DFT results

the first intermediate in the aqueous cleavage of the Si-N bond of Si(NHSiH3)3-NH2 (a cluster model of silicon nitride) by NH2O⁻, 3 further explicit waters, etchant at 1 mol/L, associative path; at this point: adduct; B3LYP-D4/C-PCM; ∠(new bond, bond to LG): 86 deg